Calculated properties

Formula	Symmetry	Case	Functional	Remark	Result
Ta₂CrSi₆	C222	(001)-oriented surface, 12.9 Å thick	r2SCAN+rVV10	doubtful	work function φ 3.85 eV
Ga₅Al₃N₃Sb₃As₂	P3m1	-	PBE	-	computed bandgap 0.00 eV
Cd₂Zn₃S₅	Cm	neutral interstitial Zn, 30-site supercell, all Δμ = 0 relative to the elemental phases	MACE-MPA-0 (machine-learned potential)	-	defect formation energy 2.24 eV
CoAg	R-3m	neutral Co-on-Ag antisite, 32-atom cell	r2SCAN	-	D(E) averaged from about 0.4 eV below to about 0.4 eV above EF 0.636 states/eV per atom; spin polarization near the Fermi level -58.15 %; total spin magnetic moment of the cell 31.63 μ_B; highest spin moment of any atom 2.044 μ_B
Ca₂ZnGe₃H₂	Pm	Rb atom occupying a Ca lattice site (site 1 of 2), 1 of 8 replaced	PBE	-	a 4.986 Å; cell length b 4.090 Å; c 7.284 Å; mean dopant-site bond length (CN = 3) 2.661 Å; ΔV_atom/V_atom 3.904 %
GeSb2S2Te2	R3m	Si substituting for Sb (next to 3 S and 3 Te), 1 in 8	rev-vdW-DF2	-	energy of substitution 0.17 eV
Ga₄Se₃S	P3m1	neutral Ga vacancy (site 1 of 8), cell size N_atoms = 48	r2SCAN+D3(BJ)	doubtful	total spin magnetic moment of the cell 0.129 μ_B; highest spin moment of any atom 0.026 μ_B
TaNbN₂	P6̄m2	neutral Nb on the Ta site, 48-site supercell, all Δμ = 0 relative to the elemental phases	PBEsol	-	defect formation energy -0.15 eV
L12 Fe3Pt	Pm-3m	(111) surface, 4.3 Å film	PBE	-	D(E) averaged from about 0.2 eV below to about 0.2 eV above EF 1.219 states/eV per atom; spin polarization near the Fermi level -62.14 %; highest spin moment of any atom 2.899 μ_B
InGaAsSb	P3m1	(112̄0)-oriented surface, 4.3 Å thick	PBEsol	-	ionization potential (IP) 5.22 eV
SnSi5	P21/m	neutral Sn vacancy, 24-atom cell	r2SCAN	-	mean radial shift ⟨Δr⟩ of the defect's first neighbours (negative if inward) -0.395 Å; largest displacement magnitude among host-lattice atoms 0.518 Å
PdCu₂O₄	C2/c	neutral Pd vacancy, cell size N_atoms = 28	PBEsol	doubtful	total spin magnetic moment of the cell 0.400 μ_B; highest spin moment of any atom 0.050 μ_B
PtPdSi₂	Pmn2₁	neutral Si on the Pt site, biaxial ε∥ = +1.6%, (001) plane in the ordered lattice's basis, cell size 32 atoms, μi at pure-element values	LDA	-	defect formation energy 3.07 eV
SnSi₇	P4̄3m	neutral Sn vacancy, cell size N_atoms = 64	PBEsol	doubtful	total spin magnetic moment of the cell 0.497 μ_B; highest spin moment of any atom 0.030 μ_B
potassium tetrafluorogallate	I4̄m2	(100)-oriented surface, 3.7 Å thick	PBEsol	-	computed bandgap 4.40 eV
MgCd₂Te₃	Imm2	(010)-oriented surface, 6.9 Å thick	PBEsol	-	ionization potential (IP) 5.56 eV